Within r²SCAN, AlN (P63mc) with Sb on 2.78% of the N sites (1.3×10²¹ cm⁻³) (periodic array of neutral dopants, at the undoped r2SCAN lattice, no spin-orbit coupling) (remark: not checked against measurements) is found to have an energy shift upon doping of the lowest component of the split valence band maximum of -0.167 eV, a spectral weight of the lowest sublevel of the split valence band edge of 84 %, a shift caused by doping in the second lowest of the levels split from the top of the valence band of 1.408 eV and a spectral weight of the second-lowest sublevel of the split valence band edge of 10 %. Zn2SnO4 (P4122) with Ga on 12.5% of the Zn sites (3.1×10²¹ cm⁻³) (periodic array of neutral dopants, site beside 6 O, at the undoped r2SCAN lattice, site symmetry 2, no spin-orbit coupling) was studied in r²SCAN (remark: not checked against measurements; another form is close in energy, and other methods may prefer it; the valence band edge is ill-defined), where its energy shift upon doping of the lowest component of the split valence band maximum equals -1.136 eV, its spectral weight of the lowest sublevel of the split valence band edge equals 16 %, its shift caused by doping in the second lowest of the levels split from the top of the valence band equals -0.094 eV, its spectral weight of the second-lowest sublevel of the split valence band edge equals 49 %, its doping-induced energy shift of the 3rd-lowest sublevel of the split valence band edge equals 0.050 eV and its spectral weight of the third-lowest VBM-derived level equals 26 %. Within TASK on r2SCAN+rVV10 geometries, 2H-MoTe2 (P63/mmc) with Sb on 6.25% of the Te sites (1.6×10²¹ cm⁻³) (bulk layered crystal, periodic array of neutral dopants, at the undoped r2SCAN+rVV10 lattice, no spin-orbit coupling) (remark: not checked against measurements) is found to have an energy shift upon doping of the lowest component of the split valence band maximum of -0.376 eV, a spectral weight of the lowest sublevel of the split valence band edge of 24 %, a shift caused by doping in the second lowest of the levels split from the top of the valence band of 0.317 eV and a spectral weight of the second-lowest sublevel of the split valence band edge of 70 %. InAlP2 (P-4m2) with 1.56% of the P sites occupied by Ge (3.4×10²⁰ cm⁻³) (periodically doped ordered alloy, neutral impurities, r2SCAN cell parameters from before doping, excluding SOC) was studied in LAK on r2SCAN geometries (remark: not checked against measurements), where its change in energy with doping of the lowest level split from the top of the valence band, for majority spin equals -0.191 eV, its spectral weight, lowest split VBM level (majority spin) equals 12 %, its change in energy with doping of the next-to-lowest level split from the top of the valence band, for majority spin equals 0.089 eV and its spectral weight of the second-lowest-energy component of the split valence band maximum in the majority-spin channel equals 80 %. SnO2:I (P42/mnm, 3.12% of the O sublattice, [I] = 1.7×10²¹ cm⁻³) (dopants neutral and periodically arranged, cell fixed at undoped r2SCAN, Wyckoff site symmetry m, no SOC) was studied in r²SCAN (remark: not checked against measurements; the host is distorted throughout the cell; another form is close in energy, and other methods may prefer it), where its energy shift upon doping of the lowest component of the split valence band maximum equals -0.225 eV, its spectral weight of the lowest sublevel of the split valence band edge equals 65 %, its shift caused by doping in the second lowest of the levels split from the top of the valence band equals 0.295 eV and its spectral weight of the second-lowest sublevel of the split valence band edge equals 14 %. GaN:Sn (P6₃mc) with [Sn] = 6.1×10²⁰ cm⁻³ (1.39% of N sites) (neutral dopants in a periodic supercell, undoped r2SCAN lattice parameters, without SOC) was studied in r²SCAN (remark: not checked against measurements), where its change in energy with doping of the lowest level split from the top of the valence band, for majority spin equals -0.059 eV, its spectral weight, lowest split VBM level (majority spin) equals 82 %, its change in energy with doping of the next-to-lowest level split from the top of the valence band, for majority spin equals 1.192 eV and its spectral weight of the second-lowest-energy component of the split valence band maximum in the majority-spin channel equals 8 %. Within LAK on r2SCAN+rVV10 geometries, HfS2 (P-3m1) with P on 2.08% of the S sites (6.2×10²⁰ cm⁻³) (periodically doped bulk layered solid, neutral dopants, cell held at the pristine r2SCAN+rVV10 size and shape, no spin-orbit interaction) (remark: not checked against measurements; the valence band edge is ill-defined) is found to have a ΔE_VBM (doped − undoped, lowest sublevel, minority spin) of -0.237 eV, a VBM spectral weight in the lowest of its split levels (minority spin) of 18 %, an energy shift on doping of the second-lowest component of the split valence band maximum in the minority-spin channel of -0.033 eV, a minority-spin spectral weight carried by the second-lowest level arising from the splitting of the valence band maximum (VBM) of 54 %, a change in energy on doping of the third-lowest level of the split valence band edge, minority spin of 0.698 eV and a spectral weight of the third-lowest level into which the valence band edge splits, minority spin of 21 %. bulk SiGe (F-43m) in which O substitutes for 6.25% of the Ge (N_O = 1.5×10²¹ cm⁻³) (ordered alloy, periodic array of neutral dopants, at the undoped r2SCAN lattice, site symmetry mm2, no spin-orbit coupling) was studied in TASK on r2SCAN geometries (remark: not checked against measurements; the host is distorted throughout the cell; its carriers are neither clearly free nor bound; the valence band edge is ill-defined), where its energy shift upon doping of the lowest component of the split valence band maximum equals -0.430 eV, its spectral weight of the lowest sublevel of the split valence band edge equals 38 %, its shift caused by doping in the second lowest of the levels split from the top of the valence band equals 0.140 eV, its spectral weight of the second-lowest sublevel of the split valence band edge equals 28 %, its doping-induced energy shift of the 3rd-lowest sublevel of the split valence band edge equals 1.138 eV and its spectral weight of the third-lowest VBM-derived level equals 16 %. Within TASK on r2SCAN geometries, In2O3:I (Ia-3, [I] = 9.5×10²⁰ cm⁻³, 2.08% of O sites) (neutral dopants in a periodic supercell, undoped r2SCAN lattice parameters, without SOC) (remark: not checked against measurements) is found to have an energy shift upon doping of the lowest component of the split valence band maximum of -0.168 eV, a spectral weight of the lowest sublevel of the split valence band edge of 25 %, a shift caused by doping in the second lowest of the levels split from the top of the valence band of -0.055 eV, a spectral weight of the second-lowest sublevel of the split valence band edge of 13 %, a doping-induced energy shift of the 3rd-lowest sublevel of the split valence band edge of -0.004 eV and a spectral weight of the third-lowest VBM-derived level of 50 %. O-substituted 4H-SiC (P63mc, 6.25% of Si atoms replaced, dopant density 3.0×10²¹ cm⁻³) (neutral impurity under periodic boundary conditions, cubic-like (k) site surrounded by 4 C, site-symmetry group m (Cs), cell held at the undoped r2SCAN lattice, without spin-orbit coupling) was studied in TASK on r2SCAN geometries (remark: not checked against measurements; the structure may be peculiar to so small a cell; another form is close in energy, and other methods may prefer it; the valence band edge is ill-defined), where its energy shift upon doping of the lowest component of the split valence band maximum equals -0.411 eV, its spectral weight of the lowest sublevel of the split valence band edge equals 14 %, its shift caused by doping in the second lowest of the levels split from the top of the valence band equals -0.322 eV, its spectral weight of the second-lowest sublevel of the split valence band edge equals 8 %, its doping-induced energy shift of the 3rd-lowest sublevel of the split valence band edge equals 0.019 eV and its spectral weight of the third-lowest VBM-derived level equals 30 %. Si3Ge:Tl (P-4m2, [Tl] = 3.8×10²⁰ cm⁻³, 3.12% of Ge sites) (periodically doped ordered alloy, neutral impurities, r2SCAN cell parameters from before doping, excluding SOC) was studied in HSE06 on r2SCAN geometries (remark: not checked against measurements), where its energy shift upon doping of the lowest component of the split valence band maximum equals -0.348 eV, its spectral weight of the lowest sublevel of the split valence band edge equals 24 %, its shift caused by doping in the second lowest of the levels split from the top of the valence band equals 0.196 eV and its spectral weight of the second-lowest sublevel of the split valence band edge equals 75 %. hexagonal 2H-WS2 (P63/mmc) with S sites 2.08% occupied by Si (7.7×10²⁰ dopants/cm³) (periodically doped bulk layered solid, neutral dopants, cell held at the pristine r2SCAN+rVV10 size and shape, no spin-orbit interaction) was studied in TASK on r2SCAN+rVV10 geometries (remark: not checked against measurements; the valence band edge is ill-defined), where its energy shift upon doping of the lowest component of the split valence band maximum equals -0.272 eV, its spectral weight of the lowest sublevel of the split valence band edge equals 46 %, its shift caused by doping in the second lowest of the levels split from the top of the valence band equals 0.395 eV and its spectral weight of the second-lowest sublevel of the split valence band edge equals 51 %. 3C-SiC (F-43m) containing 3.0×10²¹ cm⁻³ of substitutional Zn_C (6.25% of the C sublattice) (neutral dopants in a periodic supercell, undoped r2SCAN lattice parameters, without SOC) was studied in LAK on r2SCAN geometries (remark: not checked against measurements; the valence band edge is ill-defined), where its change in energy with doping of the lowest level split from the top of the valence band, for majority spin equals -0.538 eV, its spectral weight, lowest split VBM level (majority spin) equals 64 %, its change in energy with doping of the next-to-lowest level split from the top of the valence band, for majority spin equals 1.668 eV and its spectral weight of the second-lowest-energy component of the split valence band maximum in the majority-spin channel equals 29 %. 3C-SiC (F-43m) containing 3.0×10²¹ cm⁻³ of substitutional Be_Si (6.25% of the Si sublattice) (ordered doping, neutral -43m-symmetry centers, lattice parameters constrained to undoped r2SCAN values, excluding spin-orbit coupling) was studied in TASK on r2SCAN geometries (remark: not checked against measurements; another form is close in energy, and other methods may prefer it), where its ΔE_VBM (doped − undoped, lowest sublevel, minority spin) equals -0.623 eV, its VBM spectral weight in the lowest of its split levels (minority spin) equals 16 %, its energy shift on doping of the second-lowest component of the split valence band maximum in the minority-spin channel equals 0.394 eV and its minority-spin spectral weight carried by the second-lowest level arising from the splitting of the valence band maximum (VBM) equals 83 %. Within TASK on r2SCAN geometries, cubic BN (F-43m) with a 6.25% Ge fraction on the N sublattice (5.3×10²¹ cm⁻³) (ordered doping, neutral -43m-symmetry centers, lattice parameters constrained to undoped r2SCAN values, excluding spin-orbit coupling) (remark: not checked against measurements; another form is close in energy, and other methods may prefer it; its carriers are neither clearly free nor bound; the valence band edge is ill-defined) is found to have a change in energy with doping of the lowest level split from the top of the valence band, for majority spin of -0.786 eV, a spectral weight, lowest split VBM level (majority spin) of 59 %, a change in energy with doping of the next-to-lowest level split from the top of the valence band, for majority spin of 2.214 eV and a spectral weight of the second-lowest-energy component of the split valence band maximum in the majority-spin channel of 34 %. Within TASK on r2SCAN geometries, 4H-SiC (space group P6₃mc) with 0.781% of the Si atoms replaced by N (3.8×10²⁰ cm⁻³) (neutral impurity under periodic boundary conditions, cubic-like (k) site surrounded by 4 C, site-symmetry group m (Cs), cell held at the undoped r2SCAN lattice, without spin-orbit coupling) (remark: not checked against measurements; another form is close in energy, and other methods may prefer it) is found to have a ΔE_VBM (doped − undoped, lowest sublevel, minority spin) of -0.080 eV, a VBM spectral weight in the lowest of its split levels (minority spin) of 22 %, an energy shift on doping of the second-lowest component of the split valence band maximum in the minority-spin channel of -0.039 eV, a minority-spin spectral weight carried by the second-lowest level arising from the splitting of the valence band maximum (VBM) of 11 %, a change in energy on doping of the third-lowest level of the split valence band edge, minority spin of 0.008 eV and a spectral weight of the third-lowest level into which the valence band edge splits, minority spin of 49 %.